Simulation summary

1. Ru(0001) (clean surface), reaction Hf(MeCp)2Me(OMe) → C14H19HfO* + H* (by C-H scission; Hf(MeCp)2Me(OMe) = methoxo(methyl)bis(methylcyclopentadienyl)hafnium) at a full inhibitor layer of acetic acid (bound by AcOH → C2H3O2* + ½ H2; 7.6 per nm²), 1.57 nm² cell, gas at 10 Pa: transition-state theory on r2SCAN+rVV10 (remark: not checked against measurements; from a constrained structure, not a true saddle; the inhibitors move aside, over an unknown barrier; with estimated vibrations) Arrhenius parameter Ea for the rate constant from the adsorbed state at 250 °C 4.12 eV, log10 of the frequency factor for reaction of the adsorbed molecule in s⁻¹ at 250 °C 10.5, log10[k(250 °C)/s⁻¹] for the adsorbed precursor state reacting -29.2, log10 γ (γ = reaction probability per collision) at 250 °C -43.2
2. C (Fd-3m), interstitial C, charge +1, spin 1/2, about D2 symmetry, nucleus: C with 4 C at 1.49 to 1.55 Å, 2.23 Å from the atom with the most spin, mean of 4 alike: HSE06 principal ¹³C hyperfine coupling constant of smallest magnitude 21.9 MHz, principal ¹³C hyperfine coupling constant of intermediate magnitude 22.0 MHz, largest-magnitude principal value of the ¹³C hyperfine tensor 34.3 MHz, core-polarization correction to the ¹³C Fermi-contact hyperfine coupling -3.64 MHz
3. amorphous mixed oxide of indium, gallium and zinc in the atomic proportions 2:1:1, O atom (bonded to 3 In and 1 Ga; 2.61 Å from the defect) at an O vacancy holding one H (charge +1; as H on metal; the missing O was bonded to 2 In, 1 Ga and 1 Zn; nearest metals In at 2.1 Å, Zn at 2.2 Å, In at 2.2 Å, Ga at 2.5 Å and Zn at 3.0 Å): LAK on r2SCAN geometries (remark: such values missed their lab check; a learned potential made the glass; the sign means little, as η is near 1) ¹⁷O C_Q -1.04 MHz
4. Si(100) 2×1 with both atoms of every dimer bearing one F, etch step (*Si)2(*SiF)Si• + HBr(g) → (*Si)2(*SiF)SiBr + H(g) (the dangling bond taking Br from HBr), 1.18 nm² cell: transition-state theory on RPBE//r2SCAN+rVV10 (remark: r2SCAN+rVV10 missed its lab check on barriers; semilocal DFT tends to lower or remove radicals' barriers) log10 r (r in s⁻¹ per free site) from the gas phase at 1 Torr, 25 °C -7.2, log10 r (r in s⁻¹ per free site) from the gas phase at 1 Torr, 250 °C -2.4, log10 r (r in s⁻¹ per free site) from the gas phase at 1 Torr, 600 °C 0.4
5. ε-NiIn: r2SCAN (remark: not checked against measurements) open-sheet share of the Fermi surface area 99 %, contribution of closed electron sheets to the total Fermi surface area 1 %
6. (111) face of TiN with a full O adlayer, one-third H-capped, occupying the positions of the missing next N layer, surface Ti atom (bonded to 3 O, and to O and C of the adsorbate; 0.7 Å above the adsorbate-free surface's top heavy atom) beside intact adsorbed hexafluoroacetylacetone (enol), coverage 1.08 per nm²: PBEsol ΔSCF on r2SCAN+rVV10 geometries (remark: its lab check passed, but had no case like this; an idealized termination; its calibration, in a metal, may not carry over; a bond of the surface opens) Ti 2p3/2 core-electron binding energy (CEBE) from EF on a scale anchored to one measured line 455.42 eV
7. the aqueous cleavage of the Ti-N bond of Ti(OH)3-NHTi(OH)3 (a cluster model of the oxidised surface of a nitride of Ti) by HO2⁻ (keeping its O-O bond), 3 further explicit waters, etchant at 1 mol/L, a path on which the metal first binds the new group: ωB97M-V/SMD//B3LYP-D4 (remark: this method missed its lab check; a lower path may exist; the metal has fewer neighbors than in many solids, so may react far more easily than its film; the metal may hold too few waters; ωB97M-V's barriers on metals are below measured ones; forms with a further bridge, which can be much lower, were left out) activation free energy at 25 °C (largest rise from the reactants or any earlier minimum, on or off the pathway) 38.7 kJ/mol, common logarithm of the transition-state theory (TST) rate per bond per second in 1 molar etchant at 25 °C 6.0
8. hydroxylated m-ZrO2(-111) surface (4.5 bridging OH/nm²), HfCl4 adsorbed, 1.33 nm² cell: transition-state theory on optB88-vdW//r2SCAN+rVV10 (remark: not checked against measurements; includes a rearrangement of the surface) activation energy for molecular desorption from the Arrhenius equation at 250 °C 3.04 eV, log10[k_des,mol (s⁻¹)] at 150 °C -18.9, log10[k_des,mol (s⁻¹)] at 250 °C -12.0, log10[k_des,mol (s⁻¹)] at 350 °C -7.3, log10[k_des,mol (s⁻¹)] at 450 °C -3.9
9. bare Co(0001) slab, surface Co atom (bonded to 9 Co, and to Cl and Hf of the adsorbate; 0.1 Å above the adsorbate-free surface's top heavy atom; one of 2 alike) beside intact adsorbed HfCl4, coverage 1.19 per nm²: PBEsol ΔSCF on r2SCAN+rVV10 geometries (remark: its lab check passed, but had no case like this; about the mean of a spin-split line) cobalt 2p3/2 core-electron binding energy shift (ΔCEBE) from the same level in the substrate -0.18 eV
10. isolated neutral Mg–Sn diatomic system, lowest electronic state found, classical scattering by the repulsive part of the potential, by centre-of-mass energy: scalar-relativistic LDA (remark: not checked against measurements) σm at 100 eV 3.72 Å², σm at 300 eV 2.25 Å², σm at 1000 eV 1.11 Å², σm at 3000 eV 0.528 Å²
11. HF-mediated Ga–As bond scission in the GaAs model cluster Ga(OH)2(H2O)-AsH2 in water, 3 further explicit waters, etchant at 1 mol/L, a path on which the metal first binds the new group: r2SCAN-D4/SMD//B3LYP-D4 (remark: this method missed its lab check; includes the metal's uptake of water; the metal may hold too few waters) relative Gibbs energy of the pre-reactive complex (25 °C, separated reactants as zero) -16.7 kJ/mol, Gibbs free energy of the first transition state (Ga-F bond formation) relative to the separated reactants at 25 °C 22.5 kJ/mol, Gibbs free energy at 25 °C of intermediate Int1 (after the metal binds a new ligand other than water, before bond cleavage) referenced to the infinitely separated reactants -33.9 kJ/mol, free energy of the hydrogen-transfer transition state TS2 with respect to the isolated reactants at 25 °C 33.6 kJ/mol, Gibbs free energy of the second intermediate (bond intact, new non-water ligand on the metal) relative to the separated reactants at 25 °C -5.9 kJ/mol, G(TS3, Ga-As breaking) − ΣG(isolated reactants) at 25 °C -3.0 kJ/mol
12. thiophene adsorbed on bare α-MoO3(010), coverage 0.77 per nm², intact: rev-vdW-DF2//r2SCAN+rVV10 (remark: not checked against measurements; the gap nearly closes, so it's sensitive to the cell and method) adsorption energy, defined as E(adsorbate/surface) − E(surface) − E(free adsorbate) -0.30 eV
13. baddeleyite-type hafnium(IV) oxide, defect pair of tin replacing hafnium and nitrogen replacing oxygen, charge -1, on the O site with 4 Hf at 2.14 to 2.25 Å, atom: Sn with 6 O at 2.05 to 2.54 Å and 1 N at 2.06 Å, part of the defect: HSE06 ΔSCF on r2SCAN geometries (remark: such values missed their lab check, which had only other elements) Sn 3d XPS chemical shift vs. Sn on the Hf site (q = 0) -0.65 eV
14. gas-phase EI fragmentation pathway FeF2(CO)3 + e⁻ → FeF(CO)3 + F⁺ + 2e⁻: r2SCAN-D4//ωB97X-D3(BJ) (remark: not checked against measurements; a ground state's spin is unsure) thermochemical threshold Eth(0 K) 20.81 eV
15. amorphous SiO2 film surface with an areal OH density of 4.1/nm², reaction O-H* + SiH(NMe2)3 → O-Si(NMe2)3* + H2 (SiH(NMe2)3 = tris(dimethylamino)silane), 1.45 nm² cell: HSE06-D3(BJ)//r2SCAN+rVV10 (remark: r2SCAN+rVV10 missed its lab check on barriers; one patch of a glass that a learned potential made; the slab has a lower form) activation barrier relative to the adsorbed state 1.67 eV, ΔETS (vs. separated reactants) 0.34 eV
16. amorphous mixed oxide of indium, gallium and zinc in the atomic proportions 4:1:1, O atom (bonded to 1 In, 1 Ga and 1 Zn; 3.30 Å from the defect) at interstitial H (charge +1; as a hydroxyl; nearest metals In at 2.7 Å, Ga at 2.7 Å, In at 2.7 Å, In at 2.8 Å and In at 2.9 Å): r2SCAN (remark: not checked against measurements; a learned potential made the glass; without the cell's charged background, about 0.2 eV higher per unit of positive charge; with the core hole its sign may differ) initial-state contribution to the O 1s binding energy shift from the average over O atoms in the defect-free film 0.09 eV, change in the atom's initial-state O 1s binding energy on introducing the defect 0.10 eV
17. gas-phase reaction Hf(OMe)3(SH) → Hf(OMe)3 + SH: ωB97M-V//PBE0-D3(BJ) (remark: not checked against measurements) bond dissociation energy at 298 K (as an enthalpy) 401.2 kJ/mol, G(products) − G(reactants) at 298 K and 1 bar 349 kJ/mol, G(products) − G(reactants) at 500 K and 1 bar 311 kJ/mol, G(products) − G(reactants) at 700 K and 1 bar 274 kJ/mol
18. the reaction SiCl2* → SiCl* + Cl* on Mo(111): rev-vdW-DF2 (remark: further bonds break past the saddle) d(Cl–Si) at the transition state for the bond being cleaved 2.75 Å, absolute value of the transition-state imaginary frequency, frozen slab 108 1/cm, net adsorbate charge at the transition state from Bader analysis -0.83 e, zero-point energy correction to the forward activation energy -0.01 eV
19. amorphous mixed oxide of indium, gallium and zinc in the atomic proportions 4:2:3, O atom (bonded to 4 In; 3.72 Å from the defect) at an O vacancy holding one H (charge -1; as H on metal; the missing O was bonded to 2 In and 2 Zn; nearest metals Zn at 1.8 Å, Zn at 1.9 Å, In at 2.1 Å, In at 2.5 Å and Zn at 3.6 Å): r2SCAN (remark: such values missed their lab check; a learned potential made the glass; it may ionize in a larger cell; metals trap two of the electrons, and in HSE06 such forms are almost never as stable as charge +1) ¹⁷O C_Q -1.59 MHz, asymmetry parameter η of the electric field gradient tensor 0.23
20. gaseous Si(iPr)F2, name: difluoro(isopropyl)silicon: ωB97M-V//ωB97X-D3(BJ) adiabatic electron affinity 1.79 eV
21. the reaction SiI3* → SiI2* + I* on Si-terminated TaSi2(10-12): harmonic transition-state theory on r2SCAN+rVV10//rev-vdW-DF2 (remark: the same calculation in rev-vdW-DF2 missed its lab check on barriers; the surface itself rearranges) log10 of the reverse rate constant in s⁻¹ at 300 °C, per site at unit coverages 7.3
22. rutile cell of 16 TiO2 formula units with 2 Ti replaced with Al and 1 O atom removed, lowest arrangement found, (110) film strained 50% of the way to the lattice of MoO2, space group Cm, the ideal rutile cell's axes a ≤ b: PBEsol (remark: not checked against measurements; the rutile cell can't hold a distortion that may lower it; for one orientation of the dopants) a-axis lattice constant 4.667 Å, b-axis lattice constant 4.667 Å, unit cell parameter c 2.853 Å, V_cell/Z 31.07 Å^3
23. oxygen vacancy (V_O) in low-density amorphous InGaZnO4 (ρ = 5.53 g/cm³), mean over samples: HSE06 (relaxed in HSE06) + transition-state theory with r2SCAN prefactors (remark: a learned potential made the glass; not checked against measurements) activation energy of diffusion for the defect in the +2 charge state, 100–400 °C 1.40 eV
24. reaction Al(CH3)* → Al* + CH3* on Al-terminated γ-TiAl(110): harmonic transition-state theory on RPBE//rev-vdW-DF2 (remark: may include the slab's own magnetism) lg(k_fwd/s⁻¹) at 200 °C -1.2, lg(k_fwd/s⁻¹) at 300 °C 1.1, lg(k_fwd/s⁻¹) at 400 °C 2.8, log10 of the reverse rate constant in s⁻¹ at 300 °C, per site at unit coverages 10.7